Within r2SCAN+SOC, GaNb2C (#166) is found to have a computed Eg of 0.0 eV.

Within HSE06 hybrid DFT, TiHfCa2O6 (#127) is found to have a computed Eg of 3.8 eV.

Within HSE06+D3, NbScF8 (#38) is found to have a computed Eg of 6.3 eV.

RhCr (#51) was studied in MS-B86bl, where its computed Eg equals 0.0 eV.